Computed values

compound & space group & case & functional & result & experiment \\
\hline
ZrAsS & Immm & - & DFT-HSE06 & theoretical E$_{gap}$ 0.0 eV & - \\
PtPd$_2$Al & #69 & Pt$_{\mathrm{Al}}^{0}$, 32-atom cell, from the pure elements & DFT-r2SCAN & ΔE$_f$ 3.3 eV & - \\
SnGe2 & I-4m2 & Sb substituting for Ge (next to 4 Sn), 1 in 20 & optPBE-vdW & average DOS within approximately ±0.4 eV of the Fermi level 0.155 states/eV per atom & - \\
bismuth telluride (Bi$_2$Te$_3$) & #62 & two-dimensional structure, 1 layer & HSE06+D3 & E$_{vac}$ − E$_{CBM}$ 4.1 eV & Bi2Te3 (R-3m): electron affinity = 5.2 eV \\